Simulation summary

| Compound | Space group | Theory | Result |
|---|---|---|---|
| AlAuHfPd | No. 216 | LDA | volume 16.4 Å³/atom |
| Ti2InAl | P4/mmm | HSE06 | elastic constant C13 69.71 GPa; elastic constant C33 188.8 GPa; elastic constant C44 96.13 GPa; Poisson's ratio (Hill average) 0.238; longitudinal speed of sound in a polycrystal 6.113 km/s; transverse speed of sound in a polycrystal 3.583 km/s |